Computed values

We ran hybrid DFT (HSE06) on F6K2LaNa in P4/mbm and found that its energy relative to the I4/m order is 32.71 meV/atom.
We ran AM05 on Sr2ScNbO6 in P4/mcc (remark: doubtful: it includes the strain energy of another functional's geometry) and found that its energy relative to the I4/m order is 20.74 meV/atom.